r2SCAN meta-GGA gives tetragonal SrPt2SbAs (P4/nmm) a CIELAB lightness L* of 76, a colour parameter a* of -1, a b* of 17 and a chroma in the CIE L*a*b* colour space of 17.
r2SCAN meta-GGA gives tetragonal ScAlSi2 (I-4m2) a Bader partial charge averaged over Sc sites of 1.36 e, a Bader partial charge averaged over Al sites of 1.22 e and a Bader partial charge averaged over Si sites of -1.29 e.